First-principles data

[DD-PBE0 on HSE06 geometries] zircon (ZrSiO4), Y dopant on a Zr site neighboring a N dopant on an O site, charge 0, spin 1, about Cs symmetry: total spin population on the N atoms = 1.70 electrons, total spin population on the O atoms = 0.30 electrons, total spin population on the Si atoms = 0.00 electrons, total spin population on the Y atoms = 0.01 electrons, total spin population on the Zr atoms = -0.02 electrons
[PBEsol on HSE06 geometries] β-Si3N4, Si on the N site neighboring Si on the N site, charge -1, spin 1/2, on the N site with 3 Si at a mean 1.73 Å and the N site with 3 Si at a mean 1.73 Å, about C1 symmetry (remark: this charge is never the stable one): total spin population on the N atoms = 0.40 electrons, total spin population on the Si atoms = 0.60 electrons
[PBEsol on HSE06 geometries] Si-I, substitutional Se neighboring substitutional N, charge 0, spin 1/2, about C3v symmetry (remark: the cell is far too small for this state; sensitive to the k-mesh): total spin population on the N atoms = 0.02 electrons, total spin population on the Se atoms = 0.03 electrons, total spin population on the Si atoms = 0.95 electrons
[DD-PBE0 on HSE06 geometries] monoclinic ZrO2 in P21/c, N on O's site next to Y on Zr's site, charge -1, spin 1/2, on the O site with 4 Zr at a mean 2.21 Å, about C1 symmetry (remark: this charge is never the stable one): total spin population on the N atoms = 0.81 electrons, total spin population on the O atoms = 0.17 electrons, total spin population on the Y atoms = 0.03 electrons, total spin population on the Zr atoms = -0.01 electrons